{"formula": "Co2Ag3Al3", "sg": "Cm", "xc": "PET-OMat-S (machine-learned potential)", "softest optical mode frequency at q = 0 (negative if unstable) [cm-1]": 29.37}
{"formula": "ScAg8Zn4", "sg": "C2/m", "case": "neutral Zn on the Ag site (Zn_Ag) (14-fold site), 26-atom cell, from the pure elements", "xc": "r2SCAN+rVV10+SOC", "remark": "doubtful: it includes the strain energy of another functional's geometry", "energy of formation [eV]": 0.05}
{"formula": "PdAl2", "sg": "Fm-3m", "case": "W substituting for Pd (W_Pd), 1 in 16", "xc": "TM", "remark": "doubtful", "DOS within ~0.4 eV of E_F [states/eV per atom]": 0.383}
{"formula": "LaZr4Se8", "sg": "R-3m", "case": "S substituting for Se (3-fold site), 1 in 16", "xc": "hybrid DFT (HSE06)", "substitution energy [eV]": -0.30}
{"formula": "Ca4Ag2Ga(0001) surface", "sg": "R-3m", "case": "8.3 Å film", "xc": "DFT-LDA", "DOS within ~0.2 eV of E_F [states/eV per atom]": 0.717}
{"formula": "HfTaB4(11-20) surface", "sg": "P6/mmm", "case": "7.8 Å film", "xc": "DFT (PBEsol)", "DOS within ~0.2 eV of E_F [states/eV per atom]": 0.214}
{"formula": "Ti2WCu", "sg": "P4/mmm", "xc": "r2SCAN+SOC", "DOS within ~0.2 eV of E_F [states/eV per atom]": 0.941, "mean Fermi velocity ⟨v_F⟩ [10⁵ m/s]": 3.221}
{"formula": "Hf3Zr5N8", "sg": "R-3m", "case": "Ti substituting for Zr (site 3 of 3), 1 in 10", "xc": "PET-OMat-S (machine-learned potential)", "substitution energy [eV]": 0.39}
{"formula": "TaNbW2C3", "sg": "R3m", "case": "Si substituting for C (Si_C) (site 3 of 3), 1 in 12", "xc": "SOGGA", "remark": "doubtful: it includes the strain energy of another functional's geometry", "substitution energy [eV]": 2.93}
{"formula": "Rb2Mg2BiAs", "sg": "Imma", "xc": "DFT (r2SCAN)", "ΔE_f [eV per atom]": -0.71}
{"formula": "ScAl3As4S16", "sg": "I-4", "xc": "DFT-LDA", "volume [A^3/atom]": 22.3}
{"formula": "Fe2CoPt3Ni2", "sg": "Pmmm", "case": "neutral Co on the Pt site (Co_Pt) (next to 4 Fe, 4 Ni and 4 Pt), 32-atom cell, from the pure elements", "xc": "DFT (r2SCAN)", "energy of formation [eV]": 0.52}
{"formula": "Ti2TaBi(110) surface", "sg": "P4/mmm", "case": "12.3 Å film", "xc": "DFT (r2SCAN)", "average nearest-neighbor distance [angstrom]": 2.800, "separation of the film's two opposite outermost atomic planes [angstrom]": 10.85, "minimum atomic pair distance r_min [angstrom]": 2.665}
{"formula": "SrCuAs", "sg": "P4/nmm", "xc": "hybrid DFT (HSE06)", "calculated electronic band gap [eV]": 0.18}
{"formula": "Pd5Sn(010) surface", "sg": "Cmmm", "case": "11.4 Å film", "xc": "HISS", "DOS within ~0.2 eV of E_F [states/eV per atom]": 0.362}
{"formula": "Cs2IrCl4Br2", "sg": "I4/mmm", "case": "Sb substituting for Ir (Sb_Ir), 1 in 4", "xc": "DFT (r2SCAN)", "DOS within ~0.4 eV of E_F [states/eV per atom]": 0.502, "electron spin polarization in an energy window around E_F [%]": -37.29, "total spin magnetic moment of the cell [μ_B]": 2, "largest local spin magnetic moment μ_spin [μ_B]": 0.417}